DFT results

corundum (Al₂O₃), pair made of N at the O position and Mg at the Al position, charge 0, spin 1, about C1 symmetry, nucleus: Al with 5 O at 1.83 to 1.96 Å and 1 N at 1.93 Å, 1.93 Å from the atom with the most spin; DFT-HSE06; e²qQ/h of ²⁷Al -3.36 MHz; quadrupolar asymmetry parameter ηQ 0.66; site spin magnetisation (Voronoi-cell integration) 0.003 electrons; integrated s spin density inside the atomic PAW sphere -0.004 electrons; p-orbital spin population in the atom's PAW sphere -0.003 electrons; d-orbital spin population in the atom's PAW sphere 0.003 electrons
wurtzite AlN, K at the Al position, charge -1, spin 1/2, about Cs symmetry, nucleus: Al with 4 N at 1.87 to 1.90 Å, 4.48 Å from the atom with the most spin, mean of 2 alike; PBEsol on HSE06 geometries (remark: the sign means little, as η is near 1); e²qQ/h of ²⁷Al -2.47 MHz